Within G₀W₀@r²SCAN, before the exciton, Sb2O(SO4)(TeO3) in P-1 is found to have a calculated band gap by G0W0, before the exciton of 5.55 eV.
NaTaN₂ in #166 was studied in G₀W₀@r²SCAN, before the exciton, where its calculated band gap by G0W0, before the exciton equals 2.30 eV.
Within G₀W₀@r²SCAN, before the exciton, Sn₃W(PO₄)₆ in #146 is found to have a calculated band gap by G0W0, before the exciton of 5.52 eV.
BaNdGaO4 in I4mm was studied in G₀W₀@r²SCAN, before the exciton (remark: 4f levels left out), where its calculated band gap by G0W0, before the exciton equals 5.16 eV.
Within G₀W₀@r²SCAN, before the exciton, M-type BaGa₁₂O₁₉ is found to have a calculated band gap by G0W0, before the exciton of 4.92 eV.
Within G₀W₀@r²SCAN, before the exciton, BaBS₃ in #14 is found to have a calculated band gap by G0W0, before the exciton of 4.43 eV.
Within G₀W₀@r²SCAN, before the exciton, Sr₂LaSbO₆ in #14 is found to have a calculated band gap by G0W0, before the exciton of 6.25 eV.
chalcopyrite ZnSiAs₂ was studied in G₀W₀@r²SCAN, before the exciton, where its calculated band gap by G0W0, before the exciton equals 1.93 eV.
AgMg₂InS₄ in #31 was studied in G₀W₀@r²SCAN, before the exciton, where its calculated band gap by G0W0, before the exciton equals 3.33 eV.
CaSnTeO₆ in #149 was studied in G₀W₀@r²SCAN, before the exciton, where its calculated band gap by G0W0, before the exciton equals 5.41 eV.
Within G₀W₀@r²SCAN, before the exciton, Ag₂Mg₂TeO₆ in #12 is found to have a calculated band gap by G0W0, before the exciton of 3.20 eV.
Within G₀W₀@r²SCAN, before the exciton, SrTeO4 in Pbcn is found to have a calculated band gap by G0W0, before the exciton of 5.40 eV.
Within G₀W₀@r²SCAN, before the exciton, KNaNb₂O₆ in #6 is found to have a calculated band gap by G0W0, before the exciton of 3.64 eV.
Rb₂TeO₄ in #14 was studied in G₀W₀@r²SCAN, before the exciton, where its calculated band gap by G0W0, before the exciton equals 5.08 eV.
Ag₂TeO₃ in #14 was studied in G₀W₀@r²SCAN, before the exciton, where its calculated band gap by G0W0, before the exciton equals 3.09 eV.
Zn₂PN₃ in #36 was studied in G₀W₀@r²SCAN, before the exciton, where its calculated band gap by G0W0, before the exciton equals 4.42 eV.